Calculated properties

| Crystal | Symmetry | Case | Method | Remark | Result |
|---|---|---|---|---|---|
| fluorinated (-111)-oriented slab of monoclinic ZrO2 with 18.0 × 10¹⁴ fluorine atoms per cm² | - | ligand transfer F* + AlCl3 → Cl* + AlFCl2, which hands Cl to a top Zr atom (originally bonded to 5 F and 3 O), 1.33 nm² surface cell | rev-vdW-DF2//r2SCAN+rVV10 | not checked against measurements; the starting site has a lower form; the surface is metastable, as it has a lower form | energy of the most strongly bound state found relative to the separated reactants -1.39 eV; E(separated products) − E(most strongly bound state found) 1.55 eV |
| F-covered GaN(0001) having three F atoms for each four uppermost Ga | - | ligand transfer F* + SiCl2(CH3)2 → Cl* + SiFCl(CH3)2, which hands Cl to a top Ga atom (originally bonded to 3 N and 3 F), 1.40 nm² surface cell | rev-vdW-DF2//r2SCAN+rVV10 | r2SCAN+rVV10 missed its lab check on barriers; a higher saddle may lie on the way; other bonds change too; the polar slab has an unscreened field | activation energy Ea, referenced to the adsorbed state 0.33 eV; relative energy of the transition state, with the separated reactants as zero -0.79 eV; ETS − E_products(ads) 1.04 eV; overall barrier including desorption (largest rise from any state to a later one) 1.08 eV |
| diamond-cubic Ge | Fd-3m, No. 227 | interstitial iron atom, neutral charge state, spin magnetic moment 2 μB | r2SCAN + T-matrix and Boltzmann transport | this method missed its lab check; leaves out scattering by the defect's spin or reorientation; sensitive to a small gap between the defect's levels | defect density required to reduce the lattice thermal conductivity by 10% at 300 K 1.9e+19 cm^-3; defect density required to reduce the lattice thermal conductivity by 50% at 300 K 3.6e+20 cm^-3 |
| amorphous 10:1:1 indium-gallium-zinc oxide | - | O atom (bonded to 2 In, 1 Ga and 1 Zn; to 3 In and 1 Ga without the defect; 2.74 Å from the defect) at interstitial H (charge -1; as H on metal; nearest metals In at 1.9 Å, In at 2.1 Å, Ga at 2.3 Å, Ga at 2.6 Å and In at 2.8 Å) | HSE06 on r2SCAN geometries | such values missed their lab check; a learned potential made the glass; usually not the lowest form at this charge; the sign means little, as η is near 1 | electric quadrupole coupling constant C_Q of the O-17 nucleus 2.07 MHz |